Task: estimate the DFT-r2SCAN result for AlAs2Li3Mo2O14 [P-1].
Answer: E(VB) − E(VB−1) 0.01 eV

Q: What does DFT-HSE06 give for Ba7Bi2O2Sn [I4/mmm]?
A: The calculated smallest valence-to-conduction band separation at the same k-point is 0.21 eV and the calculated band-gap energy (incl. SOC) is 0.00 eV.

Q: What does r²SCAN + spin-orbit coupling give for Br8MgRb3Tl3 [R-3m]?
A: The magnitude of the valence-band spin splitting is 0.00 meV, the VB spin-splitting coefficient α is 0.00 eV Å, the spin-orbit-induced spin splitting in the conduction band is 0.00 meV and the spin-splitting strength α in the conduction band is 0.00 eV Å.

Task: estimate the DFT-r2SCAN result for Ag3La3Mg2 [P6_3/mcm].
Answer: volume-normalised absorption cross-section of a small spherical particle in water over 400–700 nm 24 μm²/μm³ and volume-normalised absorption cross-section of a small spherical particle in water over 700–1350 nm 4.9 μm²/μm³

Task: estimate the DFT-r2SCAN result for HfIrTi2 [Immm].
Answer: logarithmic derivative of the magnetic moment with respect to volume 2.27 and bulk modulus −V(∂P/∂V) 155 GPa

Task: estimate the r²SCAN+rVV10 result for Br6CdGeTl2 [R3].
Answer: electron mass m* in the basal (ab) plane 0.38 m0 and electron effective mass along c 0.36 m0

Q: What does DFT-r2SCAN give for AgO8RbS2 [P-1]?
A: The m_e* (16° from [100]) is 8.8 m0 and the m_e* at 18° from c is 24 m0.

Q: What does DFT-HSE06 give for AgCl8Fe2 [C2/m]?
A: The max. abs. magnetic moment per Fe atom (within atomic spheres) is 3.87 μB, the max. abs. magnetic moment per Ag atom (within atomic spheres) is 0.38 μB and the max. abs. magnetic moment per Cl atom (within atomic spheres) is 0.18 μB.

Q: What does DFT-r2SCAN give for O2Sc4Si3Y2 [I4/mmm]?
A: The shear modulus is 69.0 GPa, the Young's modulus E is 170 GPa, the ν is 0.23, the density is 3.84 g/cm^3, the bulk modulus −V(∂P/∂V) is 103 GPa and the elastic anisotropy index Aᵁ is 0.20.

Q: What does DFT-r2SCAN give for CoIrRu4 [Amm2]?
A: The ħω_p is 4.88 eV, the root-mean-square Fermi velocity is 3.75 ×10⁵ m/s, the resistivity–mean free path product (ρλ) is 8.66 ×10⁻¹⁶ Ω m², the smallest principal plasma frequency is 3.20 eV, the largest intraband plasma frequency is 6.26 eV and the resistivity–mean free path product along the best axis is 5.88 ×10⁻¹⁶ Ω m².

Q: What does DFT-r2SCAN give for AsLa2Rh4Sb3 [P-4m2]?
A: The net magnetization is 0.00 μB/atom.

Q: What does DFT-r2SCAN give for CmIr2 [Fd-3m]?
A: The average QTAIM charge on Cm is 1.44 e and the mean Bader charge on iridium atoms is -0.72 e.